crystal  symmetry  system  method  mean electron mass [m_e]
monoclinic ordered Ge$_{1.5}$Si$_{1.5}$N$_{4}$  Pm, monoclinic  -0.75% biaxial strain in the (001) plane  LDA  0.46